Calculated properties

| Compound | Case | Theory | Remark | E_seg vs. substitutional solute in bulk Rh (E_seg < 0: segregation favored) [eV] |
|---|---|---|---|---|
| Ti at the Rh Σ3 (112)[1-10] symmetric tilt GB (fcc) | substitutional at a Rh site 0.5 Å from the GB plane, one solute per 0.71 nm² | r2SCAN | this method missed its lab check | 0.18 |